compound; system; theory; remark; result
a-InGaZnO (In:Ga:Zn = 2:2:1); "O atom (bonded to 3 In; 3.63 Å from the defect) at interstitial H (charge -1; as a hydroxyl; nearest metals Ga at 2.3 Å, Ga at 2.8 Å, In at 2.9 Å, Zn at 2.9 Å and In at 3.3 Å)"; HSE06 on r2SCAN geometries; "such values missed their lab check; a learned potential made the glass; metals trap two of the electrons, and in HSE06 such forms are almost never as stable as charge +1; includes a lasting rearrangement of the glass"; ¹⁷O quadrupole coupling constant (C_Q) 4.17 MHz
amorphous InGaZnO4 of low density (5.24 g/cm³); "O atom (bonded to 1 In and 1 Ga; to 2 In and 1 Ga without the defect; 1.59 Å from the defect) at interstitial H (charge -1; as a hydroxyl; nearest metals Zn at 2.4 Å, Zn at 2.4 Å, Ga at 2.6 Å, In at 2.9 Å and In at 3.5 Å)"; LAK on r2SCAN geometries; "such values missed their lab check; a learned potential made the glass; it may ionize in a larger cell; metals trap two of the electrons, and in HSE06 such forms are almost never as stable as charge +1"; ¹⁷O quadrupole coupling constant (C_Q) 4.52 MHz
a-InGaZnO (In:Ga:Zn = 1:2:1); "O atom (bonded to 3 In and 1 Zn; 2.69 Å from the defect) at interstitial H (charge -1; as a hydroxyl; nearest metals Ga at 2.3 Å, In at 2.5 Å, Ga at 2.6 Å, In at 2.8 Å and Ga at 2.9 Å)"; HSE06 on r2SCAN geometries; "such values missed their lab check; a learned potential made the glass; it may ionize in a larger cell; metals trap two of the electrons, and in HSE06 such forms are almost never as stable as charge +1; includes a lasting rearrangement of the glass"; ¹⁷O quadrupole coupling constant (C_Q) 2.69 MHz
amorphous In-Ga-Zn oxide (In:Ga:Zn = 1:1:2); O atom (bonded to 2 In and 2 Zn at 1.92 to 2.22 Å), defect-free, quenched sample 5; r²SCAN; "such values missed their lab check; a learned potential made the glass"; "¹⁷O quadrupole coupling constant (C_Q) -2.20 MHz; asymmetry ηQ of the quadrupole coupling tensor 0.58"
a-InGaZnO (In:Ga:Zn = 1:3:2); "O atom (bonded to 1 In and 2 Ga; 3.99 Å from the defect) at an O vacancy holding one H (charge +1; as H on metal; the missing O was bonded to 2 In, 1 Ga and 1 Zn; nearest metals In at 2.1 Å, In at 2.2 Å, Ga at 2.2 Å, Zn at 2.6 Å and Zn at 3.6 Å)"; LAK on r2SCAN geometries; "such values missed their lab check; a learned potential made the glass"; ¹⁷O quadrupole coupling constant (C_Q) 4.19 MHz